Simulation summary

1. Se4SiZn2 [No. 82]: r2SCAN+rVV10 net spin moment 0.00 Bohr magnetons per atom
2. Sr4Bi2O [I4/mmm]: DFT-r2SCAN net spin moment 0.00 Bohr magnetons per atom
3. BeS3Si [No. 122]: r2SCAN+rVV10 net spin moment 0.00 Bohr magnetons per atom
4. Nd3NiGa10 [Pmmm]: DFT-r2SCAN (remark: 4f moments left out) net spin moment 0.00 Bohr magnetons per atom
5. BeW3O7 [P63]: r2SCANh net spin moment 0.00 Bohr magnetons per atom
6. LiO6VWY [No. 4]: r2SCAN+U net spin moment 0.00 Bohr magnetons per atom
7. HgPt2Sb [No. 57]: DFT-r2SCAN net spin moment 0.00 Bohr magnetons per atom
8. Al2O6W [No. 136]: DFT-r2SCAN net spin moment 0.00 Bohr magnetons per atom
9. BeGeP2 [No. 26]: DFT-r2SCAN net spin moment 0.00 Bohr magnetons per atom
10. Au4KNa [No. 216]: DFT-r2SCAN net spin moment 0.00 Bohr magnetons per atom
11. AlLu5O12Te [No. 5]: DFT-HSE06 net spin moment 0.00 Bohr magnetons per atom
12. gamma-AsNaSe2 [No. 7]: r2SCAN+rVV10 net spin moment 0.00 Bohr magnetons per atom
13. rhombohedral HgMnO3: DFT-r2SCAN net spin moment 0.00 Bohr magnetons per atom
14. calcite-type BO3Sc: DFT-HSE06 net spin moment 0.00 Bohr magnetons per atom
15. Nd7Mn9O28 [Pm]: r2SCAN+U (remark: 4f moments left out) net spin moment 0.64 Bohr magnetons per atom
16. F3O9Ta3TeTl2 [No. 198]: DFT-r2SCAN net spin moment 0.00 Bohr magnetons per atom